According to r²SCAN, OPdY3 [Cmcm, no. 63] has an imaginary part of the interband dielectric function at 3 eV of 5.8 and an imaginary part of the interband dielectric function at 5 eV of 5.6.

At the r²SCAN level, Ca5In4Pd [P4/mmm, no. 123] shows an imaginary part of the interband dielectric function at 3 eV of 7.2 and an imaginary part of the interband dielectric function at 5 eV of 4.8.

At the r²SCAN level, Ca2Ge4Pt3Sc [P-4m2, no. 115] shows an imaginary part of the interband dielectric function at 3 eV of 8.8 and an imaginary part of the interband dielectric function at 5 eV of 7.0.

At the r²SCAN level, Ga4IrRuY2 [Amm2, no. 38] shows an imaginary part of the interband dielectric function at 0.5 eV of 62, an imaginary part of the interband dielectric function at 0.75 eV of 40, an imaginary part of the interband dielectric function at 1 eV of 33, an imaginary part of the interband dielectric function at 1.25 eV of 27, an imaginary part of the interband dielectric function at 1.5 eV of 16 and an imaginary part of the interband dielectric function at 2 eV of 15.

According to r²SCAN, Y2Pt2Sn [Cmmm] has an imaginary part of the interband dielectric function at 0.5 eV of 36, an imaginary part of the interband dielectric function at 0.75 eV of 24, an imaginary part of the interband dielectric function at 1 eV of 25, an imaginary part of the interband dielectric function at 1.25 eV of 19, an imaginary part of the interband dielectric function at 1.5 eV of 15 and an imaginary part of the interband dielectric function at 2 eV of 17.

According to r²SCAN, Ga2RhSn [Cmcm, no. 63] has an imaginary part of the interband dielectric function at 3 eV of 18 and an imaginary part of the interband dielectric function at 5 eV of 11.

At the r²SCAN+rVV10 level, S3SeTa10 [P4mm, no. 99] shows an imaginary part of the interband dielectric function at 3 eV of 12 and an imaginary part of the interband dielectric function at 5 eV of 13.

According to r²SCAN, Hf4SiSn [P4/mcc, no. 124] has an imaginary part of the interband dielectric function at 0.5 eV of 43, an imaginary part of the interband dielectric function at 0.75 eV of 32, an imaginary part of the interband dielectric function at 1 eV of 26, an imaginary part of the interband dielectric function at 1.25 eV of 24, an imaginary part of the interband dielectric function at 1.5 eV of 20 and an imaginary part of the interband dielectric function at 2 eV of 17.